DFT results

DFT (LDA) predicts that the (110) surface plane of M-type YTaO4 (14.2 Å slab) has a valence band maximum below the vacuum level of 5.63 eV.
vdW-DF3-opt2 gives the (010) surface plane of monoclinic aluminum niobium oxide (AlNbO4) [C2/c] (10.1 Å slab) a valence band maximum below the vacuum level of 7.19 eV.
TPSSh gives orthorhombic ytterbium chromium oxide (YbCrO3) [Pnma] (remark: 4f levels left out; 4f moments left out) a theoretical maximum gap around the Fermi energy of 3.095 eV, a theoretical HOMO-LUMO energy gap ΔEHL of 3.095 eV and a max. atomic spin moment ms of 2.785 μ_B. Experimentally, it has an ordered moment of 2.8 μB (for Cr, 4.2 K).
DFT-r2SCAN gives a neutral copper vacancy defect (Vac_Cu) in monoclinic barium copper hafnium sulfide (Ba2Cu2HfS5) [C2/m] (supercell of 30 atoms) an avg. 1NN radial relaxation around the defect (+ outward, − inward) of 0.013 Å and a maximum host-atom displacement of 0.115 Å.
HSE12s predicts that the (010) surface plane of orthorhombic V-Mo compound VMo3 [Immm] (10.9 Å slab) has an electron work function of 4.62 eV.
DFT-HSE06 gives Ga substituting for Al (7-fold site) in SrZn2Al5 [Immm] (1 in 20) a DOS within ~0.4 eV of EF of 0.214 states/eV per atom.
DFT (LDA) gives tetragonal Ti-Rh-In compound TiRh3In2 [P4/mmm] a DOS within ~0.4 eV of EF of 0.596 states/eV per atom.
DFT-PBEsol predicts that the (100) surface of YCo2Si2 [I4/mmm] (5.7 Å film) has a surface energy of 2.40 J/m².
DFT-HSE06 gives the (11-20) surface plane of trigonal Hf-Ta-Nb compound HfTaNb [P3m1] (11.7 Å slab) a DOS within ~0.2 eV of EF of 0.991 states/eV per atom.
HLE17 gives the (110) surface plane of orthorhombic bismuth niobium oxide (BiNbO4) [Cmc21] (11.3 Å slab) a theoretical band gap of 2.91 eV. Measurements on bulk BiNbO4 (phase not stated) find a band gap of 3.5 eV.
DFT-PBEsol predicts that a neutral copper vacancy defect (Vac_Cu) (9-fold site) in hexagonal Mg-La-Cu compound MgLaCu [P-62m] (supercell of 27 atoms) has a DOS within ~0.4 eV of EF of 0.916 states/eV per atom.
MGGAC gives the (010) surface plane of orthorhombic Ba-Sn-Bi compound Ba2SnBi2 [Immm] (11.1 Å slab) an electron work function of 3.73 eV.
rev-vdW-DF2 gives a (100)-oriented film of LaPdGe2Si (~11 Å thick, indexed on the ordered crystal's axes, outermost La replaced by Y) a DOS within ~0.2 eV of EF of 0.339 states/eV per atom.
DFT-PBEsol gives the (100) surface plane of orthorhombic Fe-Co-Pd compound FeCo3Pd3 [Imm2] (4.0 Å slab) a net magnetic moment μ of 1.42 μB per atom.
MGGAC gives YPd2Au8 [C2/m] a DOS within ~0.4 eV of EF of 0.363 states/eV per atom.
DD-RSH-CAM gives Ga5PAs2Sb2 [I-4m2] a theoretical maximum gap around the Fermi energy of 0.766 eV and a theoretical HOMO-LUMO energy gap ΔEHL of 0.766 eV.
DFT-PBEsol predicts that the (100) surface plane of tetragonal Ag-Al compound AgAl [P4/nmm] (8.6 Å slab) has a DOS within ~0.2 eV of EF of 0.397 states/eV per atom.
DFT-PBEsol gives Te substituting for I (site 2 of 4) in RaI4 [P-1] (1 in 24) a net magnetic moment of the simulation cell (spin only) of 1 μ_B and a max. atomic spin moment ms of 0.358 μ_B.
DFT-r2SCAN gives Cd substituting for Al (10-fold site) in LaAl [Cmcm] (1 in 16) a lattice constant a of 9.485 Å, a unit-cell parameter b of 7.799 Å, a unit-cell edge length c of 5.781 Å, a ⟨d⟩ from the doped site to its 2 NNs of 2.831 Å and a volume change per atom of 0.558 %.
DFT-PBEsol gives hexagonal Y-Ag-Al compound YAgAl [P-62m] a volume per atom of 20.6 Å³ per atom.
HSE06+D3(BJ) gives W3S5Te [Cm] a theoretical band gap of 1.49 eV.
PET-OMat-S (machine-learned potential) predicts that La substituting for Sr in Sr2TiRuO6 [Fm-3m] (1 in 8) has a substitution energy of -1.70 eV.
DFT-HSE06 predicts that substitutional copper on the iron site (Cu_Fe) in rhombohedral iron cobalt silicide (Fe3CoSi4) [R3] (site fraction 1/12) has a DOS within ~0.4 eV of EF of 0.175 states/eV per atom, a spin polarization near the Fermi level of 34.73 %, a net magnetic moment of the simulation cell (spin only) of 14.67 μ_B and a max. atomic spin moment ms of 1.848 μ_B.
DFT-r2SCAN predicts that Si substituting for C in TiNb4C4 [I4/m] (1 in 16) has a DOS within ~0.4 eV of EF of 0.412 states/eV per atom.
DFT-r2SCAN gives trigonal Ca-Cu-In compound CaCuIn [P31m] a DOS within ~0.4 eV of EF of 0.540 states/eV per atom.
DFT-HSE06 predicts that the (001) surface plane of orthorhombic Hf-Zr-In compound HfZr5In6 [Immm] (6.6 Å slab) has a DOS within ~0.2 eV of EF of 0.944 states/eV per atom.
DFT-r2SCAN predicts that a neutral lutetium vacancy defect (Vac_Lu) in double perovskite Sr2LuNbO6 (40-site supercell, all Δμ = 0 relative to the elemental phases) has a defect formation enthalpy ΔHf of 14.10 eV.
MS1 predicts that substitutional ruthenium on the zirconium site (Ru_Zr) in rhombohedral aluminum zirconium carbide (Al4Zr2C5) [R-3m] (site fraction 1/8) (remark: doubtful: it includes the strain energy of another functional's geometry) has a substitution energy of 4.15 eV.
PET-OMat-S (machine-learned potential) gives orthorhombic zirconium tantalum nickel germanide (Zr4Ta2NiGe2) [Amm2] a formation energy of -0.41 eV/atom.
DFT-HSE06 predicts that monoclinic lanthanum zinc silicide (La2ZnSi) [P21/m] has a theoretical band gap of 0.00 eV.
MACE-MPA-0 (machine-learned potential) predicts that tetragonal barium copper selenide (BaCuSe2) [P4/nmm] has an elastic stiffness constant C44 of 9.68 GPa, an isotropic Poisson ratio (VRH) of 0.352, a polycrystalline longitudinal elastic wave velocity vl of 3.288 km/s, a transverse elastic wave velocity in the polycrystal of 1.570 km/s and an elastic Debye temperature θD of 176.8 K.
PET-OMat-S (machine-learned potential) predicts that monoclinic Al5As2Sb3 [Cm] has an elastic Debye temperature θD of 313.2 K.